1. W substituting for Ru at the RuAl(110)/Ta-terminated WC-type TaN(0001) coincidence interface, one solute atom per 1.51 nm², matched at 6:10 surface cells, rotated by 24.7°, TaN strained by 1.6% and -0.5%: DFT (r2SCAN) (remark: not checked against measurements; an idealized interface, with no sites tried inside the TaN; the host has moments that may be an artifact; the conductor would break within itself first) substitutional-solute segregation energy to the RuAl fracture surface from bulk RuAl (negative for favorable segregation) -0.99 eV